Simulation summary

| formula | symmetry | method | remark | result |
|---|---|---|---|---|
| BCdCl2O3RbZn | R3 | PBEsol | - | hole effective mass (harmonic mean over directions) 2.317 mₑ; VRH shear modulus G 10.90 GPa; E_Hill 28.92 GPa; ω_max(Γ) of the simulation cell 1240 cm⁻¹; ΔE_mix vs. R32 RbZn2BO3Cl2 and R32 RbCd2BO3Cl2 -1.244 meV/atom; νH 0.327 |
| B2NP | P-4m2 | r2SCAN | - | hole effective mass (harmonic mean over directions) 0.276 mₑ |
| Zn2SiGePAs3 | P1 | r2SCAN | - | hole effective mass (harmonic mean over directions) 0.201 mₑ; ω_max(Γ) of the simulation cell 444.4 cm⁻¹; ΔE_mix vs. C2 Zn2Si2PAs3 and C2 Zn2Ge2PAs3 0.186 meV/atom |
| NaScSeTe | I212121 | PBEsol | - | hole effective mass (harmonic mean over directions) 0.655 mₑ |
| MgSe3Te2Zn4 | R3m | r2SCAN | - | hole effective mass (harmonic mean over directions) 0.358 mₑ |
| NaSr2LaTe4 | P2/m | r2SCAN | - | hole effective mass (harmonic mean over directions) 0.525 mₑ |
| Cl4S3SeY4 | Fmm2 | LDA | doubtful | hole effective mass (harmonic mean over directions) 0.560 mₑ |
| F2O2Pt | P-1 | LDA+U | - | hole effective mass (harmonic mean over directions) 2.877 mₑ |
| Cs4F5K | I4 | optB88-vdW | doubtful | hole effective mass (harmonic mean over directions) 2.040 mₑ |
| Ag2CdGeS2Se2 | Fmm2 | HSE06 | doubtful | hole effective mass (harmonic mean over directions) 0.349 mₑ |
| NaGeP | P63mc | AM05 | - | hole effective mass (harmonic mean over directions) 0.431 mₑ |
| BiInF4 | C2/c | PBEsol | - | hole effective mass (harmonic mean over directions) 1.071 mₑ; VRH shear modulus G 10.87 GPa; E_Hill 25.11 GPa; νH 0.155; polycrystalline longitudinal sound velocity 2.182 km/s |
| PdS3Si | C2/m | rVV10 | - | hole effective mass (harmonic mean over directions) 1.312 mₑ; VRH shear modulus G 12.41 GPa; E_Hill 32.73 GPa; νH 0.319 |
| AlHgITe | P3m1 | WC | - | hole effective mass (harmonic mean over directions) 0.854 mₑ |
| Hf2CN4 | P-3m1 | r2SCAN | - | hole effective mass (harmonic mean over directions) 1.410 mₑ |
| magnesium hafnate | R-3 | r2SCAN | doubtful | hole effective mass (harmonic mean over directions) 2.158 mₑ |
| ZnScGaSe2STe | P1 | PBEsol+SOC | doubtful | hole effective mass (harmonic mean over directions) 1.661 mₑ |
| Ba2CdO3 | Immm | r2SCAN | doubtful | hole effective mass (harmonic mean over directions) 1.018 mₑ |
| Ca4SeTe3 | Cmmm | r2SCAN | - | hole effective mass (harmonic mean over directions) 0.393 mₑ |
| Au2LiNaPb2Te4 | P2 | PBEsol | - | hole effective mass (harmonic mean over directions) 0.495 mₑ; VRH shear modulus G 9.35 GPa; E_Hill 25.14 GPa; ω_max(Γ) of the simulation cell 270.6 cm⁻¹; ΔE_mix vs. P2/c NaAuPbTe2 and P2/c LiAuPbTe2 -4.309 meV/atom; νH 0.345 |
| LaOSe2Tl | Aem2 | HSE06 | doubtful | hole effective mass (harmonic mean over directions) 0.978 mₑ |
| BrCl3Li2Zn | Cm | PBEsol | doubtful | hole effective mass (harmonic mean over directions) 1.877 mₑ |
| AlGa4In2N7 | Imm2 | r2SCAN+rVV10 | - | hole effective mass (harmonic mean over directions) 0.450 mₑ |
| AlB2InN4 | Pmm2 | r2SCAN | - | hole effective mass (harmonic mean over directions) 1.064 mₑ |
| GeIrV | F-43m | r2SCAN | - | hole effective mass (harmonic mean over directions) 0.809 mₑ |
| Cu2LaO2ScTe2 | P4mm | TASK | doubtful | hole effective mass (harmonic mean over directions) 0.472 mₑ |
| Al5AsSb4 | Cm | SOGGA | - | hole effective mass (harmonic mean over directions) 0.192 mₑ |
| Br2Fr2IK | C2/m | PBEsol | doubtful | hole effective mass (harmonic mean over directions) 1.809 mₑ |
| AgCl4Cs5 | I4/mmm | r2SCAN | - | hole effective mass (harmonic mean over directions) 0.573 mₑ |
| B5As2Sb3 | Imm2 | GAM | - | hole effective mass (harmonic mean over directions) 0.242 mₑ |
| Hg2S4SeZn3 | I-4m2 | r2SCAN | - | hole effective mass (harmonic mean over directions) 0.280 mₑ |
| AlGaPoTe4 | I-4 | BLYP | - | hole effective mass (harmonic mean over directions) 1.044 mₑ |